Calculated properties

Formula & Space group & Case & Theory & Remark & Surface energy referenced to the bulk and molecular H2 [J m⁻²] \\
\hline
(100)-oriented Ge2SiSn3 surface & I-4m2 & 4.3 Å thick hydrogen-passivated film & HSE06 & doubtful: it includes the strain energy of another functional's geometry & 0.330 \\
(110)-oriented Ge3Si2Sn surface & C2/m & 7.9 Å thick hydrogen-passivated film & SevenNet-0 (machine-learned potential) & - & 0.090 \\
Ge3Si & P21/m & (100) surface, 13.7 Å film, hydrogen-capped & LDA & doubtful: it includes the strain energy of another functional's geometry & 0.282 \\
(100)-oriented GeSi4Sn surface & I-4m2 & 8.0 Å thick hydrogen-passivated film & r2SCAN & - & 0.188 \\
(100)-oriented ordered Si0.5Ge0.5 surface & Pnnm & 11.1 Å thick hydrogen-passivated film & PBEsol & doubtful: the cell's symmetry or starting geometry may have kept it from a lower structure & 0.534 \\
Ge & P43212 & (100) surface, 8.9 Å film, hydrogen-capped & PBEsol & - & 0.480 \\
(010)-oriented ordered Sn0.25Ge0.75 surface & Pmm2 & 13.7 Å thick hydrogen-passivated film & PET-OMat-S (machine-learned potential) & - & 0.282 \\
(110)-oriented Ge2Sn surface & Imma & 8.0 Å thick hydrogen-passivated film & r2SCAN & - & 0.373 \\